Simulation summary

We ran RPBE on r²SCAN geometries on V migration by the interstitial mechanism in RuSi [Pm-3m] (remark: not checked against measurements) and found that its energy cost of the true interstitial over the most stable form, where it replaces a host atom on its site is 0.16 eV.